DFT results

| compound | space group | method | result | measured |
|---|---|---|---|---|
| orthorhombic FeTeSe | Pmn21, #31 | DFT (r2SCAN) | magnetization M 0.00 Bohr magnetons per atom | - |
| tetragonal CaF2 | I4/mmm, #139 | DFT (r2SCAN) | formation energy -3.86 eV per atom | CaF2 (Fm-3m): formation enthalpy -1225.2 kJ/mol, or -4.2328 eV/atom (298 K) |
| La4Fe6O15 | Cm | hybrid DFT (HSE06) | calculated smallest valence-to-conduction band separation at the same k-point 3.28 eV; theoretical density 5.50 g/cc; E_hull (compound itself excluded from the hull) 52 meV per atom | - |
| Nb2CN | R-3m | DFT (r2SCAN) | magnetization M 0.00 Bohr magnetons per atom | - |